Simulation summary

Q: What does DFT (r2SCAN) give for Li3BiBr3Cl3 in P31m, #157 (remark: without LO-TO splitting)?
A: The top zone-centre optical mode is 348 cm-1.

Task: estimate the DFT (r2SCAN) result for CaY2Al2 in Pmmn, #59.
Answer: ρ_calc 3.08 g/cm3, formation energy with respect to competing phases 37 meV/atom, energy of cohesion 3.85 eV per atom and DOS at EF 0.70 per eV per atom

Task: estimate the r2SCAN+rVV10 result for TlOCl in Pmmn.
Answer: cell volume per atom 20.9 Å^3/atom

Task: estimate the r2SCAN+rVV10 result for bismuth trioxide in P-3m1, #164.
Answer: ρ_calc 10.22 g/cm3, formation energy with respect to competing phases 89 meV/atom and energy of cohesion 3.98 eV per atom
Experiment gives Bi2O3 (P21/c) a cohesive energy of 3.61 eV per atom (heats of formation). Experiment gives Bi2O3 (α (bismite), P21/c) a density of 9.371 g/cm³ (298 K, X-ray density).

Task: estimate the DFT (r2SCAN) result for Zr5HgBi3 in P63/mcm.
Answer: magnetization M 0.00 μB per atom

Task: estimate the DFT (r2SCAN) result for Li5Si in P6/mmm.
Answer: formation energy from the elements -0.17 eV per atom

Task: estimate the DFT (r2SCAN) result for LBO (LBO) in Pna21, #33.
Answer: mean linear thermal expansion coefficient at room temperature within the full quasi-harmonic approximation (r2SCAN) 7.8 ×10⁻⁶ K⁻¹ and fraction of the positive contribution to thermal expansion canceled by modes with negative Grüneisen parameters at room temperature (r2SCAN) 1 %
Experiment gives it a linear thermal expansion coefficient of 101 10⁻⁶/K (maximum principal value, strongly anisotropic).

Q: What does DFT (r2SCAN) give for Hf3Pd2 in I4/mmm, #139?
A: The cell volume per atom is 18.9 Å^3/atom.